First-principles data

hexagonal ScCuSi (space group P63/mmc) / r2SCAN / ρ_calc 4.741 g cm⁻³ / mean nearest-neighbour distance 2.515 angstrom / a 4.039 angstrom / c lattice constant 6.772 angstrom / average distance d_avg from Sc to the 12 nearest atoms 2.882 angstrom [lab value: ScCuSi (TiNiSi type, Pnma): density 4.81 g/cm³ (X-ray density, X-ray diffraction)]